First-principles data

- Fe$_{4}$Co$_{8}$GaSi$_{3}$ (R$\bar{3}$m, #166): r²SCAN atomic volume 11.1 Å³/atom
- KSrCeSbO6 (F-43m): r²SCAN atomic volume 14.7 Å³/atom